Task: estimate the vdW-DF result for AlCu3 (space group Pmm2) (on the lattice of NiCu3).
Answer: density of states within about 0.2 eV of the Fermi energy 0.287 states/eV per atom

Task: estimate the PBE result for WVO4 (space group Cmmm) (-1.2% uniaxial strain along [100]).
Answer: density of states within about 0.2 eV of the Fermi energy 0.450 states/eV per atom, spin polarisation of the electronic states near the Fermi level 63.10 %, largest local spin magnetic moment μ_spin 1.684 Bohr magnetons, energy difference ΔE with respect to the unstrained lattice 2.615 meV per atom and uniaxial tensile stress (negative in compression) -6.111 GPa

Task: estimate the PBE result for BaCo2CN (space group Fmmm) (+1.5% biaxial strain in the (001) plane).
Answer: density of states within about 0.2 eV of the Fermi energy 0.570 states/eV per atom, energy difference ΔE with respect to the unstrained lattice 9.499 meV per atom and avg. in-plane stress (+ = tension) 5.669 GPa

Q: What does PW91 give for cobalt monogermanide (space group F-43m)?
A: The density of states within about 0.2 eV of the Fermi energy is 0.622 states/eV per atom and the mean carrier speed at the Fermi energy is 5.028 10⁵ m/s.

Task: estimate the PBEsol result for CrMoN2 (space group P3m1) (-0.5% biaxial strain in the (0001) plane).
Answer: density of states within about 0.2 eV of the Fermi energy 0.534 states/eV per atom, energy difference ΔE with respect to the unstrained lattice 1.116 meV per atom and avg. in-plane stress (+ = tension) -3.828 GPa

Q: What does PBEsol give for NbW2 (space group P-3m1)?
A: The density of states within about 0.2 eV of the Fermi energy is 0.810 states/eV per atom and the mean carrier speed at the Fermi energy is 5.699 10⁵ m/s.

Task: estimate the PBEsol result for RuCuAl4 (space group Cmmm).
Answer: density of states within about 0.2 eV of the Fermi energy 0.315 states/eV per atom

Q: What does revPBE give for a freestanding sheet of TaSnSe4 (+1.2% biaxial strain in its plane)?
A: The density of states within about 0.2 eV of the Fermi energy is 0.276 states/eV per atom.

Q: What does PBEsol give for CoZnOSe (space group P3m1) (on the lattice of CoZnOS)?
A: The density of states within about 0.2 eV of the Fermi energy is 0.620 states/eV per atom, the mean carrier speed at the Fermi energy is 2.184 10⁵ m/s, the spin polarisation of the electronic states near the Fermi level is -74.43 % and the largest local spin magnetic moment μ_spin is 2.283 Bohr magnetons.

Task: estimate the WC result for CoNi3Si2 (space group P-3m1).
Answer: density of states within about 0.2 eV of the Fermi energy 0.559 states/eV per atom

Task: estimate the r2SCAN result for Nb4VN5 (space group I4/mmm).
Answer: density of states within about 0.2 eV of the Fermi energy 0.465 states/eV per atom, spin polarisation of the electronic states near the Fermi level 18.59 % and largest local spin magnetic moment μ_spin 1.457 Bohr magnetons

Task: estimate the PBE result for Pd4SiGe3 (space group Pm).
Answer: density of states within about 0.2 eV of the Fermi energy 0.310 states/eV per atom

Q: What does PBEsol give for InBAsSb (space group R3m) (at 1 GPa)?
A: The density of states within about 0.2 eV of the Fermi energy is 0.344 states/eV per atom and the mean carrier speed at the Fermi energy is 9.000 10⁵ m/s.

Q: What does optB88-vdW give for Ta2Mo3Co3 (space group Amm2)?
A: The density of states within about 0.2 eV of the Fermi energy is 1.261 states/eV per atom.

Task: estimate the PBE result for RuCo5Ni (space group Cm).
Answer: density of states within about 0.2 eV of the Fermi energy 1.419 states/eV per atom, spin polarisation of the electronic states near the Fermi level -41.47 % and largest local spin magnetic moment μ_spin 1.800 Bohr magnetons

Q: What does PBE give for IrCoNi2Si4 (space group Pm)?
A: The density of states within about 0.2 eV of the Fermi energy is 0.345 states/eV per atom.

Q: What does LAK give for Nb2RuCu (space group P4mm)?
A: The density of states within about 0.2 eV of the Fermi energy is 0.499 states/eV per atom and the mean carrier speed at the Fermi energy is 4.148 10⁵ m/s.

Task: estimate the PBEsol result for NiCoSi4 (space group P4/mmm).
Answer: density of states within about 0.2 eV of the Fermi energy 0.182 states/eV per atom

Task: estimate the PBEsol result for La2PtGeO6 (space group R-3) (on the lattice of La2PtSiO6).
Answer: density of states within about 0.2 eV of the Fermi energy 0.428 states/eV per atom

Task: estimate the PBE result for Pd5PbSi (space group R3m).
Answer: density of states within about 0.2 eV of the Fermi energy 0.510 states/eV per atom

Q: What does optB88-vdW give for NbTaC2 (space group P4/mmm)?
A: The density of states within about 0.2 eV of the Fermi energy is 0.349 states/eV per atom, the mean carrier speed at the Fermi energy is 8.401 10⁵ m/s, the Voigt–Reuss–Hill shear modulus is 226.2 GPa, the Hill Young's modulus EH is 546.2 GPa, the second-order elastic constant C11 is 594.9 GPa and the second-order elastic constant C12 is 224.3 GPa.

Task: estimate the PBEsol result for YPdAl (space group P-62m) (on the lattice of YCuAl).
Answer: density of states within about 0.2 eV of the Fermi energy 0.690 states/eV per atom

Task: estimate the PBEsol result for Hf2Au (space group I4/mmm) (-1.5% biaxial strain in the (001) plane).
Answer: density of states within about 0.2 eV of the Fermi energy 0.376 states/eV per atom, mean carrier speed at the Fermi energy 5.066 10⁵ m/s, energy difference ΔE with respect to the unstrained lattice 4.140 meV per atom and avg. in-plane stress (+ = tension) -2.328 GPa

Task: estimate the revPBE result for Hf4NbN5 (space group I4/mmm) (-1.2% biaxial strain in the (100) plane) (remark: doubtful).
Answer: density of states within about 0.2 eV of the Fermi energy 0.329 states/eV per atom

Task: estimate the LDA result for Sn2Ge3 (space group Cm) (+2.25% biaxial strain in the (001) plane, other dimensions held).
Answer: density of states within about 0.2 eV of the Fermi energy 0.082 states/eV per atom

Task: estimate the AM05 result for TaNbCN (space group R3m).
Answer: density of states within about 0.2 eV of the Fermi energy 0.297 states/eV per atom and mean carrier speed at the Fermi energy 7.894 10⁵ m/s

Task: estimate the SCAN result for MnP-type nickel germanide (+2.25% shear strain between [001] and [010]) (remark: doubtful: the k-mesh, or the interpolation on it, may be too coarse).
Answer: density of states within about 0.2 eV of the Fermi energy 0.291 states/eV per atom

Q: What does r2SCAN give for WC-type hafnium monosulfide (remark: doubtful)?
A: The density of states within about 0.2 eV of the Fermi energy is 0.062 states/eV per atom.

Task: estimate the MS2 result for a freestanding sheet of HfSTe (+0.5% biaxial strain in its plane) (remark: doubtful).
Answer: density of states within about 0.2 eV of the Fermi energy 0.160 states/eV per atom

Q: What does r2SCAN give for TiVO4 (space group Cmmm)?
A: The density of states within about 0.2 eV of the Fermi energy is 0.447 states/eV per atom, the spin polarisation of the electronic states near the Fermi level is 100 % and the largest local spin magnetic moment μ_spin is 1.014 Bohr magnetons.

Task: estimate the PBE result for rock-salt tin arsenide (remark: doubtful).
Answer: density of states within about 0.2 eV of the Fermi energy 0.346 states/eV per atom

Task: estimate the PW91 result for Ru3Ir2Co (space group P-3m1).
Answer: density of states within about 0.2 eV of the Fermi energy 1.063 states/eV per atom, spin polarisation of the electronic states near the Fermi level -8.87 % and largest local spin magnetic moment μ_spin 1.321 Bohr magnetons